r2SCAN+rVV10 run on Ca2MgBi2 in Cmc2_1, #36 finished: elastic constant (C44) = 17.3 GPa, elastic constant (C55) = 30.0 GPa, elastic constant (C66) = 34.1 GPa
r2SCAN+rVV10 run on ZrSe5 in Cmcm, #63 finished: electrons per atom (filled shells, Zr 4d) = 2.9, electrons per atom (filled shells, Se 4p) = 4.2, band centre from the Fermi level (filled shells, Se 4p) = -3.42 eV
DFT-r2SCAN run on Dy2MoO6 (dysprosium oxymolybdate) in C2/c, #15 finished: field gradient Vzz (Mo) = 9.30 ×10²¹ V/m², field gradient's asymmetry (Mo) = 0.93, quadrupole coupling size (Mo) = 4.95 MHz, highest NQR line (Mo) = 1.32 MHz
DFT-r2SCAN run on Cu2BeGeS4 in I-42m, #121 finished: bulk over shear modulus = 2.03, longitudinal sound speed = 6.00 km/s, transverse sound speed = 3.27 km/s, mean sound speed = 3.65 km/s, Debye temperature = 422 K, minimum lattice thermal conductivity = 1.0 W/(m K)
DFT-r2SCAN run on Zr6PdAl in I4/mmm finished: states at the Fermi level per eV per atom of its element (Zr 4d) = 0.85, states at the Fermi level per eV per atom of its element (Pd 4d) = 0.19, states at the Fermi level per eV per atom of its element (Al 3p) = 0.49
r2SCAN+rVV10 run on Cs2RbAsCl6 in Fm-3m, #225 finished: nearest neighbours (As–Cl) = 2.48 Å, nearest neighbours (Rb–Cl) = 3.03 Å, nearest neighbours (Cs–Cl) = 3.91 Å
DFT-r2SCAN run on Y3Al4Ge2 in C2/m, #12 finished: electrons per atom (filled shells, Ge 4p) = 3.1, band centre from the Fermi level (filled shells, Ge 4p) = -3.46 eV
DFT-r2SCAN run on LiPaU2S4 in P2/m finished: mean Bader basin volume (Li) = 3.8 Å³, mean Bader basin volume (Pa) = 20.7 Å³, mean Bader basin volume (U) = 21.4 Å³, mean Bader basin volume (S) = 25.3 Å³